Calculated properties

Formula  Symmetry  Theory  Result
Ba3Ti2MoO9  C2/m  r2SCAN+U  Bader volume averaged over Ba sites 20.5 Å3; Bader volume averaged over Ti sites 7.0 Å3; Bader volume averaged over Mo sites 10.3 Å3; Bader volume averaged over O sites 12.2 Å3
Y6GaAs2Se3  C2/m  r2SCAN  Bader volume averaged over Y sites 16.1 Å3; Bader volume averaged over Ga sites 34.2 Å3; Bader volume averaged over As sites 33.2 Å3; Bader volume averaged over Se sites 32.8 Å3
Y2Zn2Sn  P4/mbm  r2SCAN  Bader volume averaged over Y sites 17.4 Å3; Bader volume averaged over Zn sites 22.5 Å3; Bader volume averaged over Sn sites 32.7 Å3
Li4RhOsO6  C2  r2SCAN  Bader volume averaged over Li sites 2.9 Å3; Bader volume averaged over Rh sites 11.5 Å3; Bader volume averaged over Os sites 10.6 Å3; Bader volume averaged over O sites 12.4 Å3
K3VSi2O7  Cmcm  r2SCAN+U  Bader volume averaged over K sites 18.1 Å3; Bader volume averaged over V sites 8.2 Å3; Bader volume averaged over Si sites 2.8 Å3; Bader volume averaged over O sites 15.2 Å3
Au3In4  C2/m  r2SCAN  Bader volume averaged over Au sites 25.2 Å3; Bader volume averaged over In sites 21.2 Å3
NdScGe  I4/mmm  r2SCAN  Bader volume averaged over Nd sites 24.1 Å3; Bader volume averaged over Sc sites 16.0 Å3; Bader volume averaged over Ge sites 34.4 Å3
Rb4HCl3  Cmmm  r2SCAN+rVV10  Bader volume averaged over Rb sites 30.0 Å3; Bader volume averaged over H sites 25.7 Å3; Bader volume averaged over Cl sites 39.3 Å3